crystal & symmetry & case & method & maximum local spin moment [Bohr magnetons] \\
\hline
Ni2Ag3 & - & (100) film, about 8 Å thick & DFT (PBEsol) & 0.320 \\
SnGe2Si3N8 & Pm & Sb substituting for Ge (site 1 of 2), 1 in 4 & r2SCAN meta-GGA & 0.169 \\